We ran transition-state theory on r²SCAN+rVV10 on the reaction Si-O + HBr → Si-Br + H-O of one molecule with one Si-O bond in methylated silica glass (SiCOH) with three Si atoms for every two methyl groups (simulation cell Si27C18O45H54) (a single typical 1.61 Å bond between the attacked Si (bound to 4 O) and the leaving O (bound to 2 Si, bond angle 145°)) (remark: not checked against measurements; the glass is a bond-switching model; rough, as the saddle's unstable mode wasn't resolved; no tunnelling or back reaction) and found that its base-10 logarithm of the ZPE-inclusive rate prefactor in s⁻¹ at 900 °C is 11.2. When the reaction Si-H + NH3 → Si-NH2 + H2 of one molecule with one Si-H bond in hydrogenated amorphous silicon nitride (SiN:H) with 20% H (modelled as Si44N62H26) (at one 1.46 Å bond picked as typical, with the attacked Si bonded to 1 H and 3 N, and the leaving H to 1 Si) is calculated with transition-state theory on r²SCAN+rVV10 (remark: not checked against measurements; the glass is a bond-switching model; no tunnelling or back reaction), the base-10 logarithm of the ZPE-inclusive rate prefactor in s⁻¹ at 25 °C is 13.9, the log10 rate coefficient (s⁻¹, molecule already at the bond, 400 °C) is -7.4, the log10 of the rate in s⁻¹, normalized per bond, at the equilibrium gas loading for 1 bar and 400 °C is -8.6, the base-10 logarithm of the ZPE-inclusive rate prefactor in s⁻¹ at 400 °C is 12.4, the log10 rate coefficient (s⁻¹, molecule already at the bond, 900 °C) is 0.6 and the log10 of the rate in s⁻¹, normalized per bond, at the equilibrium gas loading for 1 bar and 900 °C is -2.6.